First-principles data

At the r2SCAN level, orthorhombic TlK3P2 (space group Ibam, #72) shows a density of 3.29 g cm⁻³, a decomposition energy (negative if stable) of 81 meV/atom and an energy of cohesion of 2.28 eV atom⁻¹.

At the r2SCAN level, orthorhombic PdNiB (space group Pmn21, #31) shows a density of 8.75 g cm⁻³, a decomposition energy (negative if stable) of 117 meV/atom, an energy of cohesion of 5.15 eV atom⁻¹ and a density of states at the Fermi level of 0.33 per eV per atom.

According to r2SCAN+rVV10, trigonal TiAlNS2 (space group P-3m1, #164) has a ΔEf of -1.52 eV atom⁻¹.

At the r2SCAN level, orthorhombic InCu2LaO5 (space group Pna21, #33) shows an atomic volume of 13.4 Å3/atom.

At the PBEsol+DMFT at 600 K with a fixed double counting, paramagnetic level, cubic Ga8Co5 (space group Pm-3m, #221) (double counting: fixed, bands: pbesol, kelvin: 600) shows a DMFT spectral gap in the paramagnetic state of 0.0 eV, a mass renormalisation factor within DMFT of 1.35, a Sommerfeld constant per formula unit calculated within DMFT of 28.5 mJ/(mol K²), a largest dynamically screened local magnetic moment along a single axis in the paramagnetic phase (DMFT) of 0.23 Bohr magnetons and a largest unscreened (instantaneous) local moment along one axis within DMFT of 1.40 Bohr magnetons.

At the r2SCAN level, cubic MnTi3C4 (space group Pm-3m, #221) (remark: the magnetic order is undecided) shows a maximum atomic magnetic moment μ_max of 2.68 Bohr magnetons, a saturation magnetic polarisation Js of 0.44 T, a magnitude of the spin polarisation P at the Fermi energy of 13 % and a lowest energy among non-FM spin configurations, referenced to FM of 2 meV per magnetic atom.

At the r2SCAN level, orthorhombic TiZrO4 (space group Cmcm, #63) shows an atomic volume of 13.8 Å3/atom.

At the r2SCAN level, orthorhombic TiGd2O5 shows a stabilization energy of the best altermagnetic state over the best non-altermagnetic state of -0.7 meV per magnetic atom.

According to r2SCAN, tetragonal Ta2Sc2N (space group I4122, #98) has a theoretical energy gap of 0.00 eV.

According to r2SCAN+DMFT at 600 K with a fixed double counting, tetragonal Pd6NiSb (space group P4/nmm, #129) (double counting: fixed, bands: r2scan, kelvin: 600) has a magnetic-ion share of the DMFT DOS at the gap edge where that share is smaller (0 if gapless or if a wide band sets the gap) of 0.00 %.

At the r2SCAN level, monoclinic ReBaO3(1 0 0) (space group C2/m, #12) shows a surface energy of 0.45 J/m^2.

At the r2SCAN level, orthorhombic Bi2NiCs2 (space group Cmcm, #63) (NM calculation) shows a theoretical energy gap of 0.00 eV.

According to r2SCAN, triclinic Cu2GeO5 (space group P-1, #2) has a ΔEf of -0.98 eV atom⁻¹.

At the r2SCAN+rVV10 level, double perovskite AlSr2SbO6 shows an atomic volume of 11.6 Å3/atom.

At the AFQMC on cohesion (against r2SCAN) level, Li3SrCuS3 (space group R3m) shows a ΔE_coh (AFQMC − DFT) of -0.01 eV atom⁻¹.

According to a study of an altermagnet's splitting in HSE06 (with r2SCAN+U's k-mesh correction), monoclinic PdFeF6 (space group C2/c, #15) (remark: from a coarse k-mesh) has an average altermagnetic spin splitting (HSE06) of 0.059 eV.

At the r2SCAN+rVV10 level, Al2S3 (space group R3m) (no spin) shows a ΔEf of -1.24 eV atom⁻¹. When Al2S3 (P61) is measured, the formation enthalpy is -172.9 kcal/mol (298 K, combustion microbomb calorimetry).

According to r2SCAN, orthorhombic Sn2Ga2Ti (space group Immm, #71) has a density of 6.46 g cm⁻³, a decomposition energy (negative if stable) of 215 meV/atom, an energy of cohesion of 3.45 eV atom⁻¹ and a density of states at the Fermi level of 0.46 per eV per atom.

At the r2SCAN level, triclinic AgOF(0 0 1) (space group P-1, #2) shows a surface energy of 0.09 J/m^2.

At the r2SCAN level, hexagonal MoN2 (space group P63/mmc, #194) shows a density of 7.23 g cm⁻³ and a decomposition energy (negative if stable) of 36 meV/atom.

According to HSE06, Ni2In-type SrF2 (space group P63/mmc) has a theoretical energy gap of 8.29 eV.

At the r2SCAN level, orthorhombic Ta2Pb2O7 (space group Ima2, #46) shows an atomic volume of 14.2 Å3/atom.

At the r2SCAN level, Zr6MnRu3Ga2O2 (space group Imm2) shows a density of 8.17 g cm⁻³, a decomposition energy (negative if stable) of 63 meV/atom, an energy of cohesion of 6.08 eV atom⁻¹ and a density of states at the Fermi level of 0.61 per eV per atom.

According to r2SCAN, rhombohedral TaZrHf2ScC5 (space group R3m, #160) has a ΔEf of -0.93 eV atom⁻¹.

According to r2SCAN+rVV10, monoclinic HfNiTe4 (space group P2/m, #10) has a maximum atomic magnetic moment μ_max of 0.84 Bohr magnetons, a saturation magnetic polarisation Js of 0.00 T, a magnitude of the spin polarisation P at the Fermi energy of 0.00 % and a lowest energy among non-FM spin configurations, referenced to FM of -18 meV per magnetic atom.

At the r2SCAN level, monoclinic Pb3Mg4Na4 (space group C2/m, #12) shows a modulus of elasticity in shear of 20 GPa and a Young's modulus of 48 GPa.

At the r2SCAN+U level, triclinic Nb2TiO4 (space group P1, #1) shows a density of 5.43 g cm⁻³ and a decomposition energy (negative if stable) of 60 meV/atom.

According to r2SCAN, FeCuC (space group P-1) has a ΔEf of 0.07 eV atom⁻¹.

According to r2SCAN+rVV10, tetragonal SnOHBr (space group I-4, #82) has a density of 4.53 g cm⁻³, a decomposition energy (negative if stable) of 27 meV/atom and an energy of cohesion of 3.59 eV atom⁻¹.

At the r2SCAN level, tetragonal OsFeMn2(1 1 0) (space group P4/mmm, #123) shows a surface energy of 2.45 J/m^2.

At the r2SCAN level, TaW4C5 (space group R3m) shows a modulus of elasticity in shear of 228 GPa and a Young's modulus of 571 GPa.

At the r2SCAN level, orthorhombic Tc5Re4Ge (space group Amm2, #38) shows a modulus of elasticity in shear of 114 GPa and a Young's modulus of 306 GPa.